DFT results

gaseous [Sc(OH)3]2 | PBE0-D3(BJ) | shortest Sc-O bond length (center to ligand): 1.869 angstrom | longest scandium-oxygen distance from centre to ligand: 2.080 angstrom | intrinsic atomic orbital charge on the central Sc: 1.44 e | central-atom Sc charge from Bader charge analysis: 2.14 e | separation of the two central atoms: 3.213 angstrom
gaseous [Sc(OSiMe3)3]2 | PBE0-D3(BJ) | shortest Sc-O bond length (center to ligand): 1.892 angstrom | longest scandium-oxygen distance from centre to ligand: 2.064 angstrom | intrinsic atomic orbital charge on the central Sc: 1.42 e | central-atom Sc charge from Bader charge analysis: 2.13 e | separation of the two central atoms: 3.128 angstrom